Within rev-vdW-DF2, Ti(N(CH3)2)4 adsorbed on Si-terminated C49-TiSi2(021) (axes a < c < b) is found to have a shortest bond from adsorbate Ti to surface Si of 3.14 Å, a shortest bond from adsorbate N to surface Si of 1.86 Å, a longest Ti-N bond length within the adsorbate of 2.31 Å and a longest C-N bond length within the adsorbate of 1.49 Å.

Within rev-vdW-DF2, surface-bound TiBr3 on (210)-oriented TiSi (silicon termination, axial lengths b < c < a) is found to have a shortest bond from adsorbate Ti to surface Si of 2.51 Å, a shortest bond from adsorbate Ti to surface Ti of 3.15 Å, a shortest bond from adsorbate Br to surface Ti of 2.63 Å and a longest Ti-Br bond length within the adsorbate of 2.50 Å.